Computed values

[a mean-field microkinetic model on RPBE//rev-vdW-DF2 (worse than guessing on published processes)] thermally activated ALD of IrSi using IrF6/SiHCl3/H2 cycles on IrSi(011) terminated by silicon (cell edges b < a < c), doses: 10 Pa for 2 s then 100 Pa for 10 s then 100 Pa for 10 s, with 5 s purges (remark: this model missed its lab check; saturation is unsure, as dense layers rebuild the surface; no growth of IrSi; that may be false, as this functional puts deposition too far uphill): net growth per cycle (GPC) of Ir at 100 °C = 0.00 atoms/nm², net growth per cycle (GPC) of Si at 100 °C = 0.00 atoms/nm²
[a mean-field microkinetic model on optB88-vdW//rev-vdW-DF2 (worse than guessing on published processes)] thermal (plasma-free) ALD of Ir on Ir(111), Ir(acac)(CO)2 + HCHO chemistry, doses: 10 Pa for 2 s then 100 Pa for 10 s, with 5 s purges, acac: acetylacetonate (remark: this model missed its lab check; the model has no sink for the precursor's carbon, so any that stays limits growth; self-limited growth, with solid C favoured): net growth per cycle (GPC) of Ir at 300 °C = 2.9 atoms/nm²